1. C36 TaZn2 in P63/mmc: r²SCAN volume 14.5 Å³/atom
2. silicon(IV) oxide (SiO2) in C2: r²SCAN density 2.20 g/cm³, cohesive energy 6.46 eV/atom [observed: SiO2 (amorphous): density 2.27 g/cm³ (300 K); SiO2 (phase not stated): cohesive energy 433 kcal/mol]
3. Ho2Al in Pnma, (210) surface: r²SCAN work function 3.58 eV
4. K3O (potassium oxide) in P6_3/mcm: r2SCAN+rVV10 magnetic moment 0.00 μB/atom
5. BaPb2 in Pnma: r²SCAN bulk modulus 21 GPa
6. BiNOF6 in P-1: r2SCAN+rVV10 bulk modulus 22 GPa
7. digallium pentatelluride (Ga2Te5) in Cmc2_1, temperature: 300: r2SCAN+rVV10 lattice thermal conductivity in its best direction at 300 K by the Boltzmann equation in r2SCAN 5.71 W/(m K), mean lattice thermal conductivity with one isotope of each element at 300 K by the Boltzmann equation in r2SCAN 2.67 W/(m K), share of the heat-carrying phonons' scattering that is by four-phonon collisions at 300 K by the Boltzmann equation in r2SCAN 10.8 %, free path beyond which half of the heat is carried at 300 K by the Boltzmann equation in r2SCAN 26.4 nm, lattice thermal conductivity along a at 300 K by the Boltzmann equation in r2SCAN 5.71 W/(m K), lattice thermal conductivity along b at 300 K by the Boltzmann equation in r2SCAN 1.49 W/(m K)
8. 2H-moly disulfide in P6_3/mmc: HSE06 theoretical band gap 1.47 eV
9. BaPd5Sb4 (barium palladium antimonide) in C2/m, (11-1) surface: r²SCAN work function 3.72 eV
10. Zn12GaAl3Sb8Te10 in P2_12_12: r2SCAN+rVV10 bulk modulus 51 GPa
11. YInS2 (yttrium indium sulfide) in R-3m: r2SCAN+rVV10 density 4.39 g/cm³, energy above competing phases 65 meV/atom, cohesive energy 4.91 eV/atom
12. GeBrCl in R3m: r²SCAN formation energy -0.68 eV/atom
13. Mn-Hg-In-Sn compound MnHg2In4Sn2 in C2/m: r2SCAN, from the optical spectrum plasma energy of the free electrons 3.98 eV
14. RhGa5 in I4/mcm, (110) surface: r²SCAN surface energy 0.83 J/m2
15. Ba2PbSbO6 in C2/m, (10-1) surface: r²SCAN work function 3.57 eV
16. RbCu6As2 (rubidium copper arsenide) in I4/mmm: r²SCAN phonon-limited resistivity at 300 K along the best direction 18.76 μΩ cm, ratio of the highest to the lowest resistivity by direction 17.68, phonon-limited resistivity at 77 K by Ziman's formula in r2SCAN 5.45 μΩ cm, rise of the phonon-limited resistivity with temperature at 300 K in r2SCAN 0.348 % per K, Drude lifetime of the electrons at 300 K in r2SCAN 8.7 fs, plasma energy in r2SCAN 4.54 eV